Simulation summary

crystal, space group, case, functional, remark, result
ordered Hf0.5Zr0.5O2, Pc, "N(i), -3 charge state, polar o-phase, Hf and Zr ordered on alternate (001) planes, O site with O–Zr = 2.04–2.16 Å (×2) and O–Hf = 2.13 Å (×1)", r2SCAN, "metastable, as the same atoms form a lower defect", Bader atomic charge at a single Hf site (distance to defect centre: 3.1 Å) 2.63 e; Bader atomic charge at a single Hf site (distance to defect centre: 3.2 Å) 2.61 e; Bader atomic charge at a single Zr site (distance to defect centre: 3.3 Å) 2.66 e; Bader atomic charge at a single O site (distance to defect centre: 3.3 Å) -1.29 e; ⟨q_Bader⟩ over 2 O atoms at 3.4 Å from the defect centre -1.31 e; Bader atomic charge at a single O site (distance to defect centre: 4.1 Å) -1.35 e
monoclinic HfO2, P21/c, "C on O's site next to N on O's site, charge +1, on the O site with 3 Hf at 2.04 to 2.14 Å, atom: Hf with 5 O at 2.10 to 2.16 Å, 1 N at 2.12 Å and 1 C at 2.31 Å, 2.1 Å from the defect", r2SCAN, -, ground-state q_Bader(Hf) 2.47 e; change in Hf Bader charge relative to the perfect crystal -0.18 e
zircon-type HfSiO4, -, "V(Si)-H(i), defect charge of -3", r2SCAN, -, Bader atomic charge at a single Hf site (distance to defect centre: 3.2 Å) 2.71 e; ⟨q_Bader⟩ over 3 O atoms at 3.2 Å from the defect centre -1.48 e; ⟨q_Bader⟩ over 2 O atoms at 3.3 Å from the defect centre -1.48 e; Bader atomic charge at a single Si site (distance to defect centre: 3.4 Å) 3.19 e; Bader atomic charge at a single O site (distance to defect centre: 3.4 Å) -1.49 e; ⟨q_Bader⟩ over 2 Hf atoms at 3.6 Å from the defect centre 2.66 e
"hydroxylated rutile SnO2(110), with 4.7 terminal OH and 4.7 bridging OH per nm²", -, "Hf atom (in Cl3Hf; bonded to 3 Cl, and to 2 O of the surface) of the adsorbed product of the step O-H* + HfCl4 → O-HfCl3* + HCl, areal coverage of 0.78 per square nanometer", r2SCAN on r2SCAN+rVV10 geometries, the product may have lower forms, Bader atomic charge q(Hf) in the electronic ground state 2.46 e; q_Bader(Hf) with the core hole (hole charge included) 2.52 e; extra electrons in the adsorbate's Bader volumes with the core hole relative to the ground state (overestimate of charge transfer) 0.40